PbZrO3 [Amm2, No. 38], [100] axis strained uniaxially by -1.6% by PBE -> longest distance from Pb to its first shell of neighbours 2.649 Å, mean transverse strain 0.530 %